Simulation summary

With PBEsol on HSE06 geometries, we obtain for the O_i-Al_Si complex in c-elemental silicon (charge 0, spin 1/2, about Cs symmetry, nucleus: Si with 3 Si at 2.32 to 2.35 Å and 1 Al at 2.39 Å, 4.17 Å from the atom with the most spin, mean of 2 alike) (remark: this charge is never the stable one; probably depends on the cell's size; sensitive to the k-mesh; the isotropic part lacks core polarization) an isotropic hyperfine interaction with the ²⁹Si nucleus of -3.47 MHz and an anisotropic part b of the silicon-29 hyperfine interaction (where A∥ = a + 2b) of -2.92 MHz.